Simulation summary

The reaction O-H* + GaCl3 → O-GaCl2* + HCl (first ligand exchange) on hydroxylated m-HfO$_2$($\bar{1}$11) surface with 2.3 nm⁻² terminal and 2.3 nm⁻² bridging OH (lateral cell size 1.31 nm²) was studied in r²SCAN+rVV10, where its change in the cell's outward dipole (after the step, with any gaseous product gone, from the surface before the step) equals -0.30 e Å.
An O atom (bonded to 1 In, 1 Ga and 1 Zn; 3.10 Å from the defect) at interstitial H (charge -1; as H on metal; nearest metals Zn at 1.8 Å, In at 2.0 Å, Zn at 2.6 Å, Ga at 2.8 Å and Ga at 2.9 Å) in a-InGaZnO (In:Ga:Zn = 1:3:2) was studied in DFT-r2SCAN (remark: such values missed their lab check; a learned potential made the glass; usually not the lowest form at this charge), where its quadrupole coupling C_Q of ¹⁷O equals 4.60 MHz and its field-gradient asymmetry η equals 0.79.